| crystal | case | theory | remark | O 1s binding energy shift in the initial-state approximation, relative to the O mean in the pristine film [eV] | defect-induced initial-state shift in the O 1s binding energy of the same atom [eV] |
|---|---|---|---|---|---|
| non-crystalline In-Ga oxide of metal composition In:Ga = 1:5 | O atom (bonded to 1 In and 2 Ga; 3.88 Å from the defect) at an O vacancy (charge +2; the missing O was bonded to 1 In and 2 Ga; nearest metals Ga at 1.9 Å, In at 2.2 Å, Ga at 2.3 Å, Ga at 3.2 Å and Ga at 3.3 Å) | r2SCAN meta-GGA | not checked against measurements; a learned potential made the glass; without the cell's charged background, about 0.2 eV higher per unit of positive charge; with the core hole its sign may differ | 0.10 | -0.03 |
| low-density amorphous InGaZnO4 (4.75 g/cm³) | O atom (bonded to 1 Ga and 2 Zn; 3.82 Å from the defect) at interstitial H (charge -1; as a hydroxyl; nearest metals Zn at 2.6 Å, Zn at 2.7 Å, In at 3.0 Å, Ga at 3.5 Å and In at 3.8 Å) | r2SCAN meta-GGA | not checked against measurements; a learned potential made the glass; the structure isn't a minimum in HSE06; metals trap two of the electrons, and in HSE06 such forms are almost never as stable as charge +1; includes a lasting rearrangement of the glass; without the cell's charged background, about 0.2 eV higher per unit of positive charge; with the core hole its sign may differ | -0.33 | -0.14 |
| amorphous In-Ga-Zn oxide (In:Ga:Zn = 2:3:1) | O atom (bonded to 2 In and 1 Ga; 3.71 Å from the defect) at interstitial H (charge +1; as a hydroxyl; nearest metals Ga at 2.4 Å, In at 2.5 Å, Ga at 2.5 Å, Ga at 2.8 Å and Ga at 3.0 Å) | r2SCAN meta-GGA | not checked against measurements; a learned potential made the glass; includes a lasting rearrangement of the glass; without the cell's charged background, about 0.2 eV higher per unit of positive charge; with the core hole its sign may differ | 0.08 | 0.35 |
| non-crystalline Ga-Zn oxide of metal composition Ga:Zn = 1:1 | O atom (bonded to 2 Ga and 1 Zn; 2.89 Å from the defect) at an O vacancy (charge 0; the missing O was bonded to 1 Ga and 3 Zn; nearest metals Zn at 1.6 Å, Ga at 1.6 Å, Zn at 1.8 Å, Ga at 3.0 Å and Zn at 3.0 Å) | r2SCAN meta-GGA | not checked against measurements; a learned potential made the glass; with the core hole its sign may differ | -0.35 | -0.14 |
| In-Ga-Zn oxide (amorphous, 1:4:1 metal atomic ratio) | O atom (bonded to 1 In and 2 Ga; to 3 Ga without the defect; 3.50 Å from the defect) at interstitial H (charge +1; as a hydroxyl; nearest metals Ga at 2.4 Å, Ga at 2.6 Å, In at 2.6 Å, Zn at 2.8 Å and In at 3.3 Å) | r2SCAN meta-GGA | not checked against measurements; a learned potential made the glass; includes a lasting rearrangement of the glass; without the cell's charged background, about 0.2 eV higher per unit of positive charge; with the core hole its sign may differ | -0.40 | 0.11 |
| In-Ga-Zn oxide (amorphous, 4:1:1 metal atomic ratio) | O atom (bonded to 1 In, 1 Ga and 2 Zn; 2.55 Å from the defect) at an O vacancy holding one H (charge -1; as H on metal; the missing O was bonded to 3 In and 1 Zn; nearest metals In at 1.9 Å, Zn at 2.2 Å, In at 2.3 Å, In at 2.5 Å and Ga at 3.2 Å) | r2SCAN meta-GGA | not checked against measurements; a learned potential made the glass; it may ionize in a larger cell; metals trap two of the electrons, and in HSE06 such forms are almost never as stable as charge +1; without the cell's charged background, about 0.2 eV higher per unit of positive charge; with the core hole its sign may differ | -0.07 | 0.01 |
| amorphous In-Ga-Zn oxide (In:Ga:Zn = 3:2:1) | O atom (bonded to 2 In and 2 Ga; 3.39 Å from the defect) at interstitial H (charge -1; as a hydroxyl; nearest metals Zn at 2.4 Å, Ga at 2.4 Å, Ga at 2.5 Å, Ga at 2.7 Å and In at 2.9 Å) | r2SCAN meta-GGA | not checked against measurements; a learned potential made the glass; metals trap two of the electrons, and in HSE06 such forms are almost never as stable as charge +1; includes a lasting rearrangement of the glass; without the cell's charged background, about 0.2 eV higher per unit of positive charge; with the core hole its sign may differ | -0.17 | -0.02 |
| non-crystalline Ga-Zn oxide of metal composition Ga:Zn = 1:5 | O atom (bonded to 4 Zn; 3.41 Å from the defect) at interstitial H (charge +1; as a hydroxyl; nearest metals Zn at 2.4 Å, Zn at 2.4 Å, Zn at 2.5 Å, Zn at 2.6 Å and Zn at 2.8 Å) | r2SCAN meta-GGA | not checked against measurements; a learned potential made the glass; includes a lasting rearrangement of the glass; without the cell's charged background, about 0.2 eV higher per unit of positive charge; with the core hole its sign may differ | -0.35 | -0.09 |
| In-Ga-Zn oxide (amorphous, 5:1:3 metal atomic ratio) | O atom (bonded to 1 In and 3 Zn; 3.78 Å from the defect) at an O vacancy holding one H (charge -1; as H on metal; the missing O was bonded to 1 In, 1 Ga and 1 Zn; nearest metals Zn at 1.5 Å, In at 2.1 Å, Ga at 2.5 Å, Zn at 3.3 Å and Zn at 3.4 Å) | r2SCAN meta-GGA | not checked against measurements; a learned potential made the glass; it may ionize in a larger cell; metals trap two of the electrons, and in HSE06 such forms are almost never as stable as charge +1; without the cell's charged background, about 0.2 eV higher per unit of positive charge; with the core hole its sign may differ | -0.18 | -0.21 |
| In-Ga-Zn oxide (amorphous, 10:1:1 metal atomic ratio) | O atom (bonded to 4 In; 3.31 Å from the defect) at an O vacancy holding one H (charge +1; as H on metal; the missing O was bonded to 2 Ga and 1 Zn; nearest metals Ga at 1.8 Å, Zn at 1.9 Å, Ga at 2.8 Å, Ga at 3.2 Å and In at 3.5 Å) | r2SCAN meta-GGA | not checked against measurements; a learned potential made the glass; without the cell's charged background, about 0.2 eV higher per unit of positive charge; with the core hole its sign may differ | -0.32 | -0.08 |
| non-crystalline In-Zn oxide of metal composition In:Zn = 1:3 | O atom (bonded to 4 Zn; 3.71 Å from the defect) at interstitial H (charge -1; as H on metal; nearest metals Zn at 1.5 Å, Zn at 1.8 Å, Zn at 2.1 Å, Zn at 2.7 Å and Zn at 3.1 Å) | r2SCAN meta-GGA | not checked against measurements; a learned potential made the glass; usually not the lowest form at this charge; without the cell's charged background, about 0.2 eV higher per unit of positive charge; with the core hole its sign may differ | -0.04 | -0.07 |
| non-crystalline In-Zn oxide of metal composition In:Zn = 2:1 | O atom (bonded to 4 In; 2.78 Å from the defect) at interstitial H (charge -1; as H on metal; nearest metals In at 1.8 Å, In at 1.8 Å, In at 3.2 Å, In at 3.5 Å and In at 3.6 Å) | r2SCAN meta-GGA | not checked against measurements; a learned potential made the glass; usually not the lowest form at this charge; includes a lasting rearrangement of the glass; without the cell's charged background, about 0.2 eV higher per unit of positive charge; with the core hole its sign may differ | 0.12 | -0.19 |
| amorphous-phase Ga2O3 | O atom (bonded to 3 Ga; 3.63 Å from the defect) at an O vacancy holding two H (charge 0; as two H on metals; the missing O was bonded to 3 Ga; nearest metals Ga at 1.9 Å, Ga at 2.2 Å, Ga at 2.6 Å, Ga at 2.7 Å and Ga at 2.9 Å) | r2SCAN meta-GGA | not checked against measurements; a learned potential made the glass; with the core hole its sign may differ | -0.07 | -0.04 |
| In-Ga-Zn oxide (amorphous, 5:1:6 metal atomic ratio) | O atom (bonded to 2 In and 2 Zn; 3.64 Å from the defect) (the higher in shift of 2 such) at an O vacancy with one H 3.2 Å away (charge -1; as H on metal; the missing O was bonded to 1 In, 1 Ga and 1 Zn; the metals nearest to the vacant site are In at 1.7 Å, In at 2.0 Å, In at 2.3 Å, Zn at 2.3 Å and Zn at 3.7 Å) | r2SCAN meta-GGA | not checked against measurements; a learned potential made the glass; the structure isn't a minimum in HSE06; metals trap two of the electrons, and in HSE06 such forms are almost never as stable as charge +1; without the cell's charged background, about 0.2 eV higher per unit of positive charge; with the core hole its sign may differ | 0.54 | 0.14 |
| In-Ga-Zn oxide (amorphous, 2:1:3 metal atomic ratio) | O atom (bonded to 1 Ga and 2 Zn; 3.88 Å from the defect) at an O vacancy holding two H (charge +2; as one H on metal and a hydroxyl; the missing O was bonded to 3 In and 1 Zn; nearest metals In at 2.1 Å, In at 2.1 Å, Zn at 2.5 Å, In at 2.6 Å and Zn at 3.2 Å) | r2SCAN meta-GGA | not checked against measurements; a learned potential made the glass; without the cell's charged background, about 0.2 eV higher per unit of positive charge; with the core hole its sign may differ | -0.06 | 0.08 |
| non-crystalline Ga-Zn oxide of metal composition Ga:Zn = 5:1 | O atom (bonded to 3 Ga; 3.53 Å from the defect) at an O vacancy (charge 0; the missing O was bonded to 3 Ga; nearest metals Ga at 1.2 Å, Ga at 1.7 Å, Ga at 2.6 Å, Ga at 3.1 Å and Ga at 3.1 Å) | r2SCAN meta-GGA | not checked against measurements; a learned potential made the glass; includes a lasting rearrangement of the glass; with the core hole its sign may differ | 0.54 | 0.10 |
| amorphous In2O3 | O atom (bonded to 4 In; 3.92 Å from the defect) at an O vacancy with one H 2.8 Å away (charge -1; as H on metal; the missing O was bonded to 4 In; the metals nearest to the vacant site are In at 1.8 Å, In at 2.1 Å, In at 2.1 Å, In at 2.6 Å and In at 3.7 Å) | r2SCAN meta-GGA | not checked against measurements; a learned potential made the glass; it may ionize in a larger cell; metals trap two of the electrons, and in HSE06 such forms are almost never as stable as charge +1; without the cell's charged background, about 0.2 eV higher per unit of positive charge; with the core hole its sign may differ | -0.08 | 0.14 |
| amorphous In-Ga oxide (In:Ga = 1:2) | O atom (bonded to 1 In and 2 Ga; 2.51 Å from the defect) at interstitial H (charge -1; as H on metal; nearest metals Ga at 1.8 Å, In at 2.1 Å, In at 2.4 Å, In at 3.3 Å and Ga at 3.5 Å) | r2SCAN meta-GGA | not checked against measurements; a learned potential made the glass; usually not the lowest form at this charge; includes a lasting rearrangement of the glass; without the cell's charged background, about 0.2 eV higher per unit of positive charge; with the core hole its sign may differ | -0.37 | -0.22 |
| non-crystalline In-Ga oxide of metal composition In:Ga = 3:1 | O atom (bonded to 2 In and 1 Ga; 3.99 Å from the defect) at interstitial H (charge -1; as a hydroxyl; nearest metals In at 2.5 Å, Ga at 2.7 Å, In at 2.8 Å, In at 2.8 Å and In at 3.1 Å) | r2SCAN meta-GGA | not checked against measurements; a learned potential made the glass; metals trap two of the electrons, and in HSE06 such forms are almost never as stable as charge +1; without the cell's charged background, about 0.2 eV higher per unit of positive charge; with the core hole its sign may differ | -0.08 | 0.09 |
| In-Ga-Zn oxide (amorphous, 1:1:4 metal atomic ratio) | O atom (bonded to 2 Ga and 2 Zn; to 2 Ga and 1 Zn without the defect; 3.18 Å from the defect) at an O vacancy (charge 0; the missing O was bonded to 4 Zn; nearest metals Zn at 1.6 Å, Zn at 1.7 Å, Zn at 1.8 Å, Zn at 1.8 Å and Ga at 3.5 Å) | r2SCAN meta-GGA | not checked against measurements; a learned potential made the glass; with the core hole its sign may differ | 0.37 | -0.01 |
| non-crystalline In-Zn oxide of metal composition In:Zn = 1:5 | O atom (bonded to 1 In and 3 Zn; 3.67 Å from the defect) at interstitial H (charge +1; as a hydroxyl; nearest metals Zn at 2.2 Å, Zn at 2.3 Å, Zn at 2.5 Å, Zn at 2.8 Å and Zn at 2.9 Å) | r2SCAN meta-GGA | not checked against measurements; a learned potential made the glass; without the cell's charged background, about 0.2 eV higher per unit of positive charge; with the core hole its sign may differ | 0.50 | 0.03 |
| non-crystalline In-Zn oxide of metal composition In:Zn = 5:1 | O atom (bonded to 4 In; 2.39 Å from the defect) at an O vacancy with one H 2.3 Å away (charge -1; as H on metal; the missing O was bonded to 1 In and 2 Zn; the metals nearest to the vacant site are Zn at 1.5 Å, Zn at 1.6 Å, In at 1.8 Å, In at 3.0 Å and In at 3.7 Å) | r2SCAN meta-GGA | not checked against measurements; a learned potential made the glass; it may ionize in a larger cell; metals trap two of the electrons, and in HSE06 such forms are almost never as stable as charge +1; without the cell's charged background, about 0.2 eV higher per unit of positive charge; with the core hole its sign may differ | -0.48 | -0.30 |
| non-crystalline In-Zn oxide of metal composition In:Zn = 1:2 | O atom (bonded to 1 In and 3 Zn; 3.31 Å from the defect) at an O vacancy with one H 2.9 Å away (charge -1; as H on metal; the missing O was bonded to 1 In and 3 Zn; the metals nearest to the vacant site are Zn at 1.5 Å, Zn at 1.6 Å, Zn at 1.9 Å, In at 2.7 Å and In at 2.9 Å) | r2SCAN meta-GGA | not checked against measurements; a learned potential made the glass; metals trap two of the electrons, and in HSE06 such forms are almost never as stable as charge +1; without the cell's charged background, about 0.2 eV higher per unit of positive charge; with the core hole its sign may differ | 0.37 | 0.17 |
| In-Ga-Zn oxide (amorphous, 1:1:2 metal atomic ratio) | O atom (bonded to 1 In and 3 Zn; 3.78 Å from the defect) at an O vacancy holding one H (charge -1; as H on metal; the missing O was bonded to 1 In and 3 Zn; nearest metals Zn at 1.7 Å, In at 1.8 Å, Zn at 2.2 Å, Zn at 2.5 Å and Zn at 3.5 Å) | r2SCAN meta-GGA | not checked against measurements; a learned potential made the glass; it may ionize in a larger cell; metals trap two of the electrons, and in HSE06 such forms are almost never as stable as charge +1; without the cell's charged background, about 0.2 eV higher per unit of positive charge; with the core hole its sign may differ | 0.10 | 0.08 |
| amorphous Ga-Zn oxide (Ga:Zn = 1:2) | O atom (bonded to 4 Zn; 3.66 Å from the defect) at an O vacancy holding two H (charge +2; as one H on metal and a hydroxyl; the missing O was bonded to 1 Ga and 3 Zn; nearest metals Zn at 1.7 Å, Zn at 2.0 Å, Zn at 2.9 Å, Ga at 3.0 Å and Zn at 3.1 Å) | r2SCAN meta-GGA | not checked against measurements; a learned potential made the glass; includes a lasting rearrangement of the glass; without the cell's charged background, about 0.2 eV higher per unit of positive charge; with the core hole its sign may differ | -0.30 | 0.04 |
| In-Ga-Zn oxide (amorphous, 1:3:6 metal atomic ratio) | O atom (bonded to 2 Ga and 1 Zn; 3.23 Å from the defect) at an O vacancy (charge 0; the missing O was bonded to 1 Ga and 3 Zn; nearest metals Zn at 1.5 Å, Ga at 2.2 Å, Zn at 2.4 Å, Zn at 2.6 Å and Ga at 3.1 Å) | r2SCAN meta-GGA | not checked against measurements; a learned potential made the glass; it may ionize in a larger cell; with the core hole its sign may differ | -0.02 | 0.12 |
| amorphous In-Ga-Zn oxide (In:Ga:Zn = 3:1:1) | O atom (bonded to 3 In and 1 Zn; 2.87 Å from the defect) at an O vacancy (charge +2; the missing O was bonded to 3 In and 1 Zn; nearest metals In at 2.5 Å, In at 2.6 Å, Zn at 2.7 Å, In at 2.9 Å and In at 3.4 Å) | r2SCAN meta-GGA | not checked against measurements; a learned potential made the glass; without the cell's charged background, about 0.2 eV higher per unit of positive charge; with the core hole its sign may differ | 0.47 | 0.51 |
| In-Ga-Zn oxide (amorphous, 2:1:2 metal atomic ratio) | O atom (bonded to 3 In and 1 Zn; 3.69 Å from the defect) at interstitial H (charge +1; as a hydroxyl; nearest metals In at 2.6 Å, In at 2.7 Å, Ga at 2.7 Å, In at 2.8 Å and In at 3.0 Å) | r2SCAN meta-GGA | not checked against measurements; a learned potential made the glass; without the cell's charged background, about 0.2 eV higher per unit of positive charge; with the core hole its sign may differ | -0.09 | 0.06 |
| non-crystalline In-Ga oxide of metal composition In:Ga = 2:1 | O atom (bonded to 3 In; 3.79 Å from the defect) at interstitial H (charge -1; as H on metal; nearest metals Ga at 1.7 Å, In at 1.9 Å, In at 2.9 Å, In at 3.2 Å and Ga at 3.6 Å) | r2SCAN meta-GGA | not checked against measurements; a learned potential made the glass; usually not the lowest form at this charge; without the cell's charged background, about 0.2 eV higher per unit of positive charge; with the core hole its sign may differ | -0.29 | -0.04 |
| non-crystalline Ga-Zn oxide of metal composition Ga:Zn = 2:1 | O atom (bonded to 3 Ga; 2.28 Å from the defect) at an O vacancy (charge +2; the missing O was bonded to 2 Ga and 2 Zn; nearest metals Ga at 2.1 Å, Zn at 2.2 Å, Ga at 2.4 Å, Ga at 3.5 Å and Zn at 3.5 Å) | r2SCAN meta-GGA | not checked against measurements; a learned potential made the glass; includes a lasting rearrangement of the glass; without the cell's charged background, about 0.2 eV higher per unit of positive charge; with the core hole its sign may differ | 0.21 | 0.83 |
| non-crystalline In-Ga oxide of metal composition In:Ga = 1:1 | O atom (bonded to 2 In and 2 Ga; to 2 In and 1 Ga without the defect; 3.39 Å from the defect) at an O vacancy (charge +2; the missing O was bonded to 1 In and 2 Ga; nearest metals Ga at 1.8 Å, In at 1.9 Å, Ga at 2.9 Å, Ga at 3.2 Å and In at 3.7 Å) | r2SCAN meta-GGA | not checked against measurements; a learned potential made the glass; without the cell's charged background, about 0.2 eV higher per unit of positive charge; with the core hole its sign may differ | 0.57 | 0.57 |
| amorphous In-Ga-Zn oxide (In:Ga:Zn = 4:2:3) | O atom (bonded to 2 In and 2 Zn; 2.93 Å from the defect) at an O vacancy (charge 0; the missing O was bonded to 2 In and 1 Zn; nearest metals In at 1.8 Å, Zn at 2.0 Å, In at 2.1 Å, In at 3.5 Å and Ga at 3.5 Å) | r2SCAN meta-GGA | not checked against measurements; a learned potential made the glass; with the core hole its sign may differ | -0.02 | -0.17 |